First-principles data

Calculations on Ni interstitial migration in zinc-blende GaAs (path: the lowest for long-range travel, charge 0) with DFT (r2SCAN) (remark: this method missed its lab check) yield a volume of migration, defined as +∂Em/∂p of -2.0 Å^3, a rate of change of the diffusion barrier with equibiaxial tensile strain in the (001) plane, lowest value over orientations of 6 meV/%, a highest slope of migration energy vs. tensile biaxial strain in the (001) plane among hop orientations of 19 meV/%, a lowest (signed) strain coefficient of the migration energy among orientations, under uniaxial tension along [110] of -5 meV/% and a maximum strain derivative of the migration barrier over orientations, uniaxial stress along [110] (tensile strain positive) of 19 meV/%.